Cr2GaN in P63/mmc / DFT-r2SCAN / magnetic moment: 0.0 μB per atom
Fe$_{2}$CuO$_{3}$ in R3m, rhombohedral / r2SCAN+U / magnetic moment: 0.0 μB per atom
SnNa$_{4}$O$_{3}$ in Cc, monoclinic / DFT-r2SCAN / magnetic moment: 0.0 μB per atom
antimony(III) oxide in Iba2, orthorhombic / r2SCAN+D4 / magnetic moment: 0.0 μB per atom
KMn2Cd2As3 in R3m / r2SCAN+rVV10 / magnetic moment: 0.0 μB per atom
double perovskite ReSr$_{2}$LiO$_{6}$ in I4/m, tetragonal / DFT-PBE / magnetic moment: 0.0 μB per atom
RbCs$_{2}$P$_{7}$ in Cm, monoclinic / r2SCAN+rVV10 / magnetic moment: 0.0 μB per atom
arsenic(III) sulfide in Cc, monoclinic / vdW-DF-cx / magnetic moment: 0.0 μB per atom
UTeO$_{6}$ in R-3, rhombohedral / DFT-r2SCAN / magnetic moment: 0.0 μB per atom
AuPdMn$_{8}$ in P4/mmm, tetragonal / DFT-r2SCAN / magnetic moment: 0.0 μB per atom
IrAsS in Pca2$_{1}$, orthorhombic / DFT-PBE / magnetic moment: 0.0 μB per atom
Mo$_{2}$RbBr$_{7}$ in C2, monoclinic / r2SCAN+rVV10 / magnetic moment: 0.6 μB per atom
LiSbO3 in C2/m / DFT-PBE / magnetic moment: 0.0 μB per atom
Ti$_{2}$LiO$_{3}$ in Immm, orthorhombic / DFT-r2SCAN / magnetic moment: 0.0 μB per atom
LiBi2FeS5 in P2/m / DFT-r2SCAN / magnetic moment: 0.0 μB per atom
BaRb$_{2}$I$_{4}$ in I-42d, tetragonal / r2SCAN+rVV10 / magnetic moment: 0.0 μB per atom